| Crystal | Space group | System | Method | Remark | Result |
|---|---|---|---|---|---|
| β-Si3N4 | P63/m | Ge on Si's site next to a vacancy of N, on the N site with 3 Si neighbours at a mean 1.74 Å, net spin 0 μB at charge -1 and 1 μB at charge -2, in a metastable form at charge -1 | HSE06 | such values missed their lab check | emission FWHM at 0 K for hole capture in charge state -2 0.58 eV |
| tungsten silicide | I4/mmm | free-standing (110) nanofilm (thickness 1.14 nm), 5 ML, T = 300 K, I ∥ [1-10] | r²SCAN | not checked against measurements | ballistic conductance normalised to width 6.15 G₀/nm; Sharvin conductance per unit cross section G_Sh/A 0.419 ×10¹⁵ S/m²; ballistic conductance per area normalized to the bulk value 3.20; conductivity relative to bulk at the same constant relaxation time 1.75 |
| gas-phase reaction Hf(MeCp)2(CH3)2 + Si(OH)(NH2)3 → Hf(OSi(NH2)3)(MeCp)(CH3)2 + MeCpH | - | second reactant: a molecular model of a silanol on nitride; surface modeled: silicon nitride; MeCpH: 1-methylcyclopentadiene | r2SCAN-D4//ωB97X-D3(BJ) | not checked against measurements; part of the path wasn't followed, so the barrier may be higher | ΔH‡(298 K) relative to separated reactants on the singlet surface 41.2 kJ/mol |
| the gas-phase ion-pair formation e⁻ + Y(NH2) → Y⁺ + NH2⁻ + e⁻ | - | - | CCSD(T)//ωB97X-D3(BJ) | not checked against measurements; a ground state's spin is unsure | 0 K thermochemical limit for the reaction 9.75 eV |
| amorphous phase of HfSiO4 | - | one N2 molecule, site of lowest insertion energy in one supercell, nearest atom of the unperturbed glass 2.97 Å from its center, tightest contact N–O 2.84 Å | rev-vdW-DF2 on r2SCAN+rVV10 geometries | not checked against measurements; a learned potential made the glass | dissolution energy (referenced to the free gas, negative if favorable) -0.26 eV |
| NH2NH* → NH2N* + H* on Ni(111) | - | - | optB88-vdW//rev-vdW-DF2 | the same calculation in rev-vdW-DF2 missed its lab check | activation energy from the adsorbed reactant 1.21 eV |
| loss of one H atom from adsorbed CNH2 to the Al/Co-terminated CoAl(110) surface, leaving CNH* and H* | - | - | r2SCAN+rVV10//rev-vdW-DF2 | not checked against measurements; the slab's lower magnetic state isn't used | energy change of the surface reaction, each species adsorbed on its own -0.11 eV |
| bare C54-TiSi2(001) | - | surface Ti atom (bonded to 8 Si, and to N of the adsorbate; 0.1 Å above the adsorbate-free surface's top heavy atom) beside intact adsorbed SiMe2(NMe2)2, coverage 0.64 per nm² | r2SCAN ΔSCF on r2SCAN+rVV10 geometries | its lab check passed, but had no case like this; the thin slab distorts; the surface is metastable, as it has a lower form; its calibration, in a metal, may not carry over | Fermi-referenced Ti 2p3/2 XPS binding energy calibrated to a single measured peak 454.11 eV |
| post-reactive complex for InF3 + Si2H6 → In(SiH3)F2 + SiH3F (silylation, gas phase) | - | spin multiplicity 1 | ωB97X-D3(BJ) | - | distance between the Si and F atoms that become bonded in the reaction 1.66 Å; Mayer bond index of the Si-F bond that the reaction creates 0.85 |
| monoclinic hafnium(IV) oxide | P21/c | Na-for-Hf substitution (Na_Hf), μ_tot(q = 0) = 1 μB, μ_tot(q = -1) = 0 μB, q = 0 in a metastable atomic configuration | r²SCAN | - | generalised configuration coordinate offset ΔQ between the 0 and -1 charge states 2.99 amu^½ Å; maximum atomic displacement between charge states 0 and -1 0.15 Å |
| single Sn atom on freestanding 1H-MoS2 monolayer with two adjacent S column vacancies (four S atoms missing) | - | - | RPBE on r2SCAN+rVV10 geometries | the same calculation in r2SCAN+rVV10 missed its lab check; a lower state that displaces an atom of the sheet isn't counted | E_sheet + E_free atom − E_sheet+atom at the most stable site 2.71 eV; energy at the global minimum site vs. adatom on the pristine sheet -2.08 eV |
| bare Rh(111) surface | - | F atom (bonded to Ta; one of 3 alike) of intact adsorbed TaF5, 1.01 nm⁻² coverage | r2SCAN ΔSCF on r2SCAN+rVV10 geometries | not checked against measurements | core-level shift (CLS) of F 1s, after addition of the surface's pre-adsorption work function, with respect to F bonded to Ta and 1.88 Å from its heavy neighbour in the free TaF5 molecule -3.05 eV; initial-state part of the F 1s shift (relative to F bonded to Ta in gaseous TaF5, 1.88 Å from its heavy neighbour, after adding the adsorbate-free surface's work function) -0.44 eV; final-state (screening) part of the F 1s shift (relative to F bonded to Ta in gaseous TaF5, 1.88 Å from its heavy neighbour, after adding the adsorbate-free surface's work function) -2.61 eV |
| scission of surface-bound Al(CH2CHCH2)Cl2 into surface-bound AlCl2 and CH2CHCH2 on the Al/Rh termination of RhAl(110) | - | - | harmonic transition-state theory on optB88-vdW//rev-vdW-DF2 | the same calculation in rev-vdW-DF2 missed its lab check on barriers | lg(k_fwd/s⁻¹) at 200 °C 9.5; lg(k_fwd/s⁻¹) at 300 °C 10.1; lg(k_fwd/s⁻¹) at 400 °C 10.5; log10 of the reverse rate constant in s⁻¹ at 300 °C, per site at unit coverages 6.8; log10 of the probability of reaction per surface impingement from the gas at 300 °C 0.0 |
| amorphous SiO2 surface with an OH density of 4.1 nm⁻² | - | reaction O-H* + Ru(PhEt)(Et-chd) → O-Ru(PhEt)(Et-chd·H)* (Ru(PhEt)(Et-chd) = (1-ethyl-1,4-cyclohexadiene)(ethylbenzene)ruthenium) at a full inhibitor layer of acetic acid (bound by AcOH + OH* → C2H3O2* + H2O; 3.4 per nm²), 1.45 nm² supercell | optB88-vdW//r2SCAN+rVV10 | not checked against measurements; a spectator ligand has slipped on or left its metal; an unconfirmed saddle; one patch of a glass that a learned potential made; the slab has a lower form | transition-state energy relative to the separated reactants 1.63 eV; E_TS − E_IS, with the adsorbed state as initial state (IS) 2.70 eV; change in transition-state energy due to the inhibitor (inhibited − uninhibited, most favorable site on each) 2.80 eV |
| the gas-phase reaction B2H6 → 2 BH3 | - | - | ωB97M-V//PBE0-D3(BJ) in PySCF | not checked against measurements | 298 K dissociation enthalpy 165.2 kJ/mol |
| pristine W(110) | - | reaction Hf(NMe2)4 → C8H23HfN4* + H* (by C-H scission; Hf(NMe2)4 = tetrakis(dimethylamido)hafnium) at a full inhibitor layer of aniline (bound by aniline → C6H6N* + ½ H2; 2.0 per nm²), less one molecule per cell,, 1.48 nm² supercell | rev-vdW-DF2//r2SCAN+rVV10 | not checked against measurements | ΔE, separated reactants → adsorbed products -3.18 eV |
| anatase TiO2 | I41/amd | interstitial Zn, in the growth that favours it most, with chemical potentials relative to the elements of 0 eV for Zn | r2SCAN with HSE06 band edges + a hydrogenic model with r2SCAN's band mass | a lower state may be missing; not checked against measurements | formation energy (charge +1, Fermi level at VBM) -2.08 eV; formation energy (charge 0, Fermi level at VBM) 1.55 eV |
| isolated system of one neutral zinc atom and one neutral ruthenium atom | - | head-on impact, CM-frame energies, lowest electronic state obtained | scalar-relativistic ωB97M-V | not checked against measurements | r_min(E = 1 eV) 1.952 Å; r_min(E = 3 eV) 1.803 Å; r_min(E = 10 eV) 1.579 Å; r_min(E = 30 eV) 1.334 Å; r_min(E = 100 eV) 1.064 Å; r_min(E = 300 eV) 0.830 Å |
| gaseous IrCp(CO)(NCMe)⁺ | - | doublet, cation of: (acetonitrile)(carbonyl)(cyclopentadienyl)iridium | ωB97X-D3(BJ) | - | minimum center–ligand bond length r(Ir–C) 1.906 Å; center-to-ligand d_max(Ir–C) 2.240 Å; interatomic distance d(Ir-N) 2.032 Å; ∠(C–Ir–Cp_cent) 131 deg; C-Ir-N bond angle 94 deg; Cnt–Ir–N angle (Cnt = cyclopentadienyl centroid) 135 deg |
| hydrolytic cleavage of the silicon–germanium bond of the SiGe model compound SiH(SiH3)2-GeH3 by H2O in an aqueous medium | - | adduct-free direct route in pure H₂O, 3 explicit waters in addition to the reactants | ωB97M-V/SMD//B3LYP-D4 | this method missed its lab check | reactant complex (RC) electronic energy relative to infinitely separated reactants -21.9 kJ/mol; electronic energy of the first transition state relative to the separated reactants (Si-O forms and Si-Ge breaks) 95.2 kJ/mol; electronic energy of the first intermediate relative to the separated reactants (with the bond broken and a new group on the center) 89.5 kJ/mol; TS2 electronic energy (H transfer, vs. free reactants) 88.8 kJ/mol; ΔE_elec of INT2 (bond broken, new group on the center) vs. separated reactants 70.6 kJ/mol; ΔE‡ of TS3 for 2 H transfers, measured from the separated reactants 87.3 kJ/mol |
| moly disilicide | - | [1-10]-oriented step edge on the (110) face, C11b structure, unreconstructed, one layer high, from the vicinal (1 1 -1) surface with terraces 7.8 Å wide, third lowest-energy edge termination in PBEsol at midway chemical potentials, whose least coordinated atom is Mo with 5 neighbours, with 1 fewer Si atom per period than the crystal and its terraces would have | r2SCAN+rVV10 on rescaled PBEsol geometries | this method missed its lab check; run without spin, though a magnetic state lies lower | formation energy per step period at the center of the chemical potential range bounded by the pure elements 1402 meV; step energy per unit length at chemical potentials midway between the pure-element limits 309.8 meV/Å; step energy per repeat unit under Mo-rich conditions (Δμ_Mo = 0 relative to elemental Mo) 1034 meV; step energy per repeat unit under Si-rich conditions (Δμ_Si = 0 relative to elemental Si) 1769 meV |
| 4-layer WS2 with AbA CaC AbA BaB stacking | - | stacking listed bottom to top, anions in uppercase | LDA | not checked against measurements | electrostatic potential offset of layer 2 relative to layer 1 (averaged over each layer's atoms, layers labelled from the bottom) 90.4 mV; electrostatic potential offset of layer 3 relative to layer 2 (averaged over each layer's atoms, layers labelled from the bottom) -78.4 mV; electrostatic potential offset of layer 4 relative to layer 3 (averaged over each layer's atoms, layers labelled from the bottom) -12.9 mV |
| dihafnium silicide | I4/mcm | Hf vacancy (V_Hf) | RPBE + dilute-defect thermodynamics | not checked against measurements | E_f,eff (low T, stoichiometric composition) 3.61 eV |
| gaseous HfCl4(PH3)⁺ | - | doublet, cation of: tetrachloro(phosphine)hafnium | ωB97X-D3(BJ) | - | zero point energy (ZPE) 0.883 eV |
| S on the Al site at the Σ3 (112)[1-10] symmetric tilt grain boundary of CsCl-type NiAl | - | solute coverage of 2.49 nm⁻² | PBEsol + Landauer transport | the same calculation in r2SCAN missed its lab check on pure metals' clean boundaries; may not be converged | impurity-induced excess boundary resistance (resistance × area) 0.357 fΩ m²; specific resistance 0.637 fΩ m²; mean electron reflection probability 40.1 %; areal Landauer conductance 0.6293 ×10¹⁵ S/m² |
| gas-phase dissociative attachment (e + Sn(SH)3 → SH + Sn(SH)2⁻) | - | - | PBE0-D3(BJ)//ωB97X-D3(BJ) | not checked against measurements | 0 K thermochemical limit for the reaction 0.16 eV |
| InGaZnO4 (amorphous, low density, 5.53 g/cm³) | - | O atom (bonded to 1 In and 2 Ga at 1.85 to 2.13 Å), sample 5, generated by quenching, no defect introduced | r2SCAN with semicore states | such values missed their lab check; a learned potential made the glass | ¹⁷O quadrupole coupling constant (C_Q) 3.50 MHz |
| gas-phase reaction SiH3CH3 → SiHCH3 + H2 | - | - | optB88-vdW//PBE0-D3(BJ) | the same calculation in ωB97M-V missed its lab check on main-group barriers | ΔH‡ at 298 K for one step 233.5 kJ/mol |
| titanium(III) nitride | Fm-3m | under uniaxial strain perpendicular to (110), in-plane lattice parameters fixed | r²SCAN | run without spin, though a magnetic state lies lower at the highest stress | lowest vibrational frequency of a small supercell strained 6% in tension (rigid translations removed, imaginary shown as negative) 2.39 THz |
| iridium | Fm-3m | freestanding NW (wire axis ∥ [111], D = 0.44 nm), 7 atoms per unit cell, T = 300 K, transport along the wire axis | r²SCAN | not checked against measurements; magnetic here, unlike the bulk, perhaps spuriously; another spin state competes; gapped, so only thermal carriers conduct and the value is very unsure | conductance in the ballistic limit 0.102 G₀; Sharvin conductance per unit cross section G_Sh/A 0.0525 ×10¹⁵ S/m²; ballistic conductance per area normalized to the bulk value 0.0278; conductivity relative to bulk at the same constant relaxation time 0.0038 |
| La(Zr) substitutional point defect at the 180° domain wall with (100) wall plane in FE orthorhombic Pca2_1 ZrO2 | - | tetragonal mode preserved across the wall, polar layers in registry, charge state -1, defect at (0, 0, 0) in the nonpolar parent cell, one defect per 51 Å² of wall | LDA on r2SCAN+rVV10 geometries | not checked against measurements; the wall slides freely from some places; the fixed cell favours places midway through a step; uncorrected for its images' field, which can attract the wall | defect–domain-wall binding energy (positive = attractive) 0.137 eV |
| bare p(2×2)-reconstructed Si(100) surface (buckled dimers) | - | etch step CH2F2(g) → CH2F (on 1 Si) + F (on 1 Si) (CH2F2 breaking its C-F bond), 1.18 nm² surface cell | rev-vdW-DF2//r2SCAN+rVV10 | not checked against measurements | binding energy of the reactant to the surface (negative if bound) -0.24 eV; product energy minus the sum of the isolated reactant energies -2.85 eV; reaction energy at the most favourable site found (product relative to separated reactants) -2.78 eV |